Computed values

MgO (Fm-3m), Ce on Mg's site, charge +2
functional: r²SCAN
d_Ce–O (6 nearest O): 2.19 Å
Ce–O bond-stretching stiffness for each of the 6 O atoms closest to Ce: 8.8 eV/Å²